Computed values

Calculations on HfZrTi2Si4Ge4 (space group P2) with PET-OMat-S (machine-learned potential) yield a Hill-averaged shear modulus G_H of 82.06 GPa, a VRH-averaged elastic modulus E of 200.0 GPa, a highest zone-center phonon frequency of the computed cell of 359.0 cm^-1, an enthalpy of mixing ΔH_mix from the P2 end members ZrTiSi2Ge2 and HfTiSi2Ge2 of -1.374 meV/atom, a Poisson's ratio (Hill) of 0.218 and a speed of sound (longitudinal, polycrystalline) of 5.913 km s⁻¹. With PBE, we obtain for a (001)-oriented surface of Hf2N3Ti (space group Immm, orthorhombic) (18.9 Å film) a work function Φ of 3.73 eV. Calculations on a (10-10)-oriented surface of 2H-gallium phosphide (6.7 Å film) with PBE yield a mean nearest-neighbour distance of 2.322 Å, a z_max − z_min of the slab's atomic positions of 4.948 Å and a shortest interatomic distance of 2.281 Å. With PBEsol, we obtain for substitutional antimony on the silicon site in zinc silicate phase II (1 in 4) (remark: doubtful) a M_tot per cell of 0.410 μB and a largest single-site spin moment (m_max) of 0.050 μB.